First-principles data

* α-Al₂O₃, defect pair of a nitrogen substitutional on oxygen and a carbon substitutional on oxygen, charge -1, C1 symmetry, local vibrational mode: the only one: DFT-r2SCAN (remark: its lab check passed, but had no case like this) vibrational frequency in the harmonic approximation 992 1/cm, ω_harm (¹²C → ¹³C at the defect's C) 963 1/cm, harmonic wavenumber after ¹⁴N → ¹⁵N isotopic substitution at the defect N atom 991 1/cm